Simulation summary

Crystal & Symmetry & System & experiment & Theory & Remark & Result \\
\hline
Ti$_{7}$Nb$_{8}$SnC$_{16}$ & P$\bar{1}$ & - & - & r2SCAN & - & B$_{0}$ 277 GPa \\
zinc blende SiC & - & no spin & SiC (β, F-43m): formation enthalpy -65.27 kJ/mol (298.15 K) & r2SCAN & - & ΔH$_{f}$ -0.30 eV per atom \\
ScBC & P6$_{3}$/mmc & - & - & r2SCAN & - & density 4.20 g cm⁻³; energy above the lowest-energy combination of other phases 45 meV per atom; crystal binding energy relative to isolated atoms 6.60 eV per atom; density of states at the Fermi level 0.12 per eV per atom \\
HoCu4Al8 & I4/mmm & - & - & r²SCAN+rVV10 & 4f moments left out & net magnetization 0.00 Bohr magnetons per atom \\
murdochite-type Ni$_{6}$MnO$_{8}$ & Fm$\bar{3}$m & - & - & r²SCAN+U+rVV10 & - & G 98 GPa; Young's modulus 251 GPa \\
SnSb$_{12}$O$_{20}$ & I23 & - & - & r2SCAN & - & ΔH$_{f}$ -1.34 eV per atom \\
ordered In$_{0.125}$Ga$_{0.875}$N & Cm & - & - & r2SCAN & - & mean atomic volume 11.9 Å³ per atom \\
LuIrSi & Pnma & - & - & r2SCAN & - & net magnetization 0.00 Bohr magnetons per atom \\
Ca3Pd2 & R-3 & (10-10) surface & - & PBEsol & - & workfunction 3.01 eV \\
Cu5GeO4 & P21/c & - & - & HSE06 & - & ΔH$_{f}$ -0.65 eV per atom \\
CaSnTeO$_{6}$ & P312 & - & - & r²SCAN+rVV10 & - & density 5.32 g cm⁻³; energy above the lowest-energy combination of other phases -13 meV per atom; crystal binding energy relative to isolated atoms 4.82 eV per atom \\
Ruddlesden–Popper Ba$_{3}$Sn$_{2}$O$_{7}$ & - & - & - & HSE06 & - & theoretical smallest direct gap 3.95 eV; theoretical E$_{gap}$ with SO coupling 3.61 eV; density 6.86 g cm⁻³; energy above the lowest-energy combination of other phases -1 meV per atom \\
CeIrIn$_{2}$ & Cmcm & - & - & r2SCAN & - & ΔH$_{f}$ -0.67 eV per atom \\
IrV3O9 & C2/c & - & - & r2SCAN & - & G 28 GPa; Young's modulus 70 GPa \\
Bi11MnF36 & C2 & (31-2) surface & - & r2SCAN & perhaps lowered by a distortion & surface energy per unit area 0.45 J/m2 \\
perovskite CaZrS$_{3}$ & - & - & - & r2SCAN & - & density 3.40 g cm⁻³; energy above the lowest-energy combination of other phases 28 meV per atom; crystal binding energy relative to isolated atoms 5.35 eV per atom \\